Simulation summary

Calculations on the reaction W(CO)6 → W(CO)5* + CO (neutral ligand's displacement) on hydroxylated α-Al2O3(0001) surface (15.3 bridging OH nm⁻²) (cell cross-section 1.37 nm² parallel to the surface) with transition-state theory on HSE06-D3(BJ)//r²SCAN+rVV10 (remark: not checked against measurements; a lower path may exist) yield a log₁₀ of the first-order rate constant for reaction from the adsorbed state, in s⁻¹, at 300 °C of -0.5 and a log₁₀ of the first-order rate constant for reaction from the adsorbed state, in s⁻¹, at 400 °C of 1.5.